crystal & symmetry & system & functional & remark & semilocal electron affinity [eV] & semilocal ionisation energy [eV] \\
\hline
F4GeO2Sn & P-1, triclinic & (101) surface plane & r2SCAN+rVV10 & - & 6.92 & 9.72 \\
luzonite-type As4Ga3In & - & (110) surface plane & r2SCAN+rVV10 & - & 4.32 & 5.09 \\
Ra2CdO3 & Pnma & (001) surface & r2SCAN+rVV10 & from the mean of two faces 1.0 eV apart & 1.90 & 3.79 \\
BeHgSe2 & I-42d, tetragonal & (110) surface plane & r2SCAN+rVV10 & - & 4.41 & 5.79 \\
mullite-type Bi2Ga4O9 & - & (010) surface plane & r2SCAN+rVV10 & about 0.8 eV less on a face of like energy; the crystal distorts in a learned potential & 2.87 & 6.21 \\
GaLiTe2 & P-4m2, tetragonal & (112) surface plane & r2SCAN+rVV10 & about 1.6 eV less on a face of like energy & 4.45 & 5.51 \\
Cl8LiO4ScU2 & C2, monoclinic & (001) surface plane & r2SCAN+rVV10 & - & 6.06 & 8.31 \\
Ag2F3Nb3O7 & Cc, monoclinic & (010) surface plane & r2SCAN+rVV10 & - & 5.03 & 6.97 \\
MgO2Rb2 & P42/mbc, tetragonal & (110) surface plane & r2SCAN & the crystal distorts in a learned potential & 0.39 & 2.23 \\
BrI4Pb2Rb & C2/m, monoclinic & (001) surface plane & r2SCAN+rVV10 & about 1.5 eV more on a face of like energy & 2.92 & 5.24 \\
F7GaPb & P21/c, monoclinic & (110) surface plane & r2SCAN+rVV10 & - & 9.16 & 11.36 \\
Mo2O15W3 & R3c, rhombohedral & (11-20) surface plane & r2SCAN+rVV10 & - & 6.26 & 8.97 \\
alpha-ZnP2 & P43212 & (001) surface & r2SCAN+rVV10 & - & 3.53 & 5.12 \\
Al2In4S9 & P21, monoclinic & (001) surface plane & r2SCAN+rVV10 & - & 4.22 & 6.81 \\
Bi2O3(SeO4) & P21/c & (010) surface & r2SCAN+rVV10 & - & 6.64 & 7.73 \\
ZrS3 & P21/m & (001) surface & r2SCAN+rVV10 & - & 4.87 & 6.25 \\